Calculated properties

At the r2SCAN+rVV10 level, P213 FeSi(110) on F-43m ZnS(110) shows an ideal work of separation (W$_{sep}$) of 1.23 J/m^2, a shortest nearest-neighbor distance across the interface of 2.12 Å and an interface dipole of 0.378 eV.
According to r2SCAN+rVV10, Fd-3m ZrW2(111) on R-3 La4Ti3O12(0001) has a shortest nearest-neighbor distance across the interface of 2.07 Å and an interface dipole of 2.77 eV.
According to r2SCAN+rVV10, R-3m LaCuO2(01-12) on P63/mmc MoTe2(0001) has an ideal work of separation (W$_{sep}$) of 0.398 J/m^2, a shortest nearest-neighbor distance across the interface of 3.09 Å and an interface dipole of -0.174 eV.
According to a dielectric-dependent hybrid + SOC, an YLuO$_3$/SrZrO$_3$ heterostructure, (001) orientation, at the in-plane lattice constant of BaSn$_{0.5}$Ti$_{0.5}$O$_3$ (remark: this method failed a lab check: barrier for electrons) has a conduction band offset of the second layer with respect to the first layer of -1.41 eV.
According to r²SCAN, Mg$_2$Rh$_5$AlB$_2$ in No. 127 has a magnetic moment of 0.00 μB/atom.
At the r2SCAN+rVV10 level, trigonal Ti$_6$O(10$\bar{1}$1)/orthorhombic ScSi(111) shows an ideal work of separation (W$_{sep}$) of 3.10 J/m^2, a shortest nearest-neighbor distance across the interface of 2.41 Å and a CPD of -0.506 eV.
At the r2SCAN+rVV10 level, cubic ZnS(100)/SiO$_2$(001) [P4$_1$2$_1$2] shows a shortest nearest-neighbor distance across the interface of 1.87 Å.
At the r2SCAN+rVV10 level, Ir(001)/LaAlO$_3$(11$\bar{2}$0) (remark: this method failed a lab check: a work of adhesion's change between two substrates) shows a separation work of 1.77 J/m^2, a work of adhesion W$_{ad}$ (at most 2γ_metal) of 1.77 J/m^2 and a contact angle of 120 degrees.
According to r2SCAN+rVV10, monoclinic MoO$_2$(10$\bar{1}$)/tetragonal AlInP$_2$(100) [zincblende (110)] (remark: this method failed a lab check: work of separation) has an ideal work of separation (W$_{sep}$) of 1.35 J/m^2.
At the r2SCAN+rVV10 with HSE06 band edges level, a hexagonal LiO(10$\bar{1}$2)/rhombohedral RbIO$_3$(11$\bar{2}$0) heterostructure shows a valence band offset of the film with respect to the substrate of 1.39 eV and a conduction band offset of the film with respect to the substrate of 2.16 eV.
At the DD-RSH-CAM with spin-orbit coupling level, ScSe2 in C2/m shows a theoretical band-gap energy of 1.05 eV.
According to r2SCAN+rVV10, tetragonal Ga$_2$AsP(112) [zincblende (110)]/cubic Y$_2$O$_3$(110) has an ideal work of separation (W$_{sep}$) of 1.43 J/m^2, a shortest nearest-neighbor distance across the interface of 1.92 Å and an interface dipole of 2.90 eV.